Simulation summary

Within PBEsol, Sc2Rh4CdAl (P4/mmm) is found to have a B$_{0}$ of 170 GPa.
Within PBEsol, trigonal Al$_{2}$Cr$_{3}$ZrC$_{2}$ (P3m1, No. 156) is found to have a B$_{0}$ of 173 GPa.